DFT results

Task: estimate the SevenNet-l3i5 (machine-learned potential) result for LiZnB$_{2}$ (P$\bar{6}$m2, no. 187).
Answer: second-order elastic constant C$_{11}$ -3718 GPa, second-order elastic constant C$_{12}$ 3853 GPa, second-order elastic constant C$_{13}$ 10.49 GPa, second-order elastic constant C$_{33}$ 453.9 GPa and second-order elastic constant C$_{44}$ -4.44 GPa

Task: estimate the SevenNet-0 (machine-learned potential) result for Rb$_{4}$HfPtBr$_{12}$ (P$\bar{3}$m1, no. 164).
Answer: second-order elastic constant C$_{11}$ 19.58 GPa, second-order elastic constant C$_{12}$ 8.92 GPa, second-order elastic constant C$_{13}$ 3.91 GPa, second-order elastic constant C$_{33}$ 12.00 GPa and second-order elastic constant C$_{44}$ 0.28 GPa

Task: estimate the MACE-MPA-0 (machine-learned potential) result for ZrGeSi$_{2}$S$_{8}$ (I$\bar{4}$, no. 82).
Answer: second-order elastic constant C$_{11}$ 88.04 GPa, second-order elastic constant C$_{12}$ 65.11 GPa, second-order elastic constant C$_{13}$ 43.66 GPa, second-order elastic constant C$_{33}$ 48.63 GPa and second-order elastic constant C$_{44}$ -39.40 GPa

Task: estimate the PET-MAD-S 1.6 (machine-learned potential) result for LiCdAuSn (F$\bar{4}$3m, no. 216).
Answer: second-order elastic constant C$_{11}$ 67.30 GPa, second-order elastic constant C$_{12}$ 67.26 GPa and second-order elastic constant C$_{44}$ 27.62 GPa